Simulation summary

exchange reaction NbCl5(g) + Al(N(CH3)2)3(g) → Nb(N(CH3)2)Cl4(g) + Al(N(CH3)2)2Cl(g)
functional: ωB97X-D3(BJ)
reaction entropy at 298 K and 1 bar: 32.5 J/(mol K)
zero-point contribution to the reaction enthalpy: 1.0 kJ/mol

the gas-phase ligand exchange AlCl3 + AlI3 → AlCl2I + AlClI2
functional: ωB97X-D3(BJ)
reaction entropy at 298 K and 1 bar: 20.9 J/(mol K)
zero-point contribution to the reaction enthalpy: 0.0 kJ/mol